Compound; Symmetry; Method; Remark; Energy of mixing from MgZnO2 and CdZnO2 in the P4/mmm structure [meV/atom]
MgCdZn2O4; I4/mmm; MACE-MPA-0 (machine-learned potential); doubtful: the cell and its end members may not have kept one structure; 18.33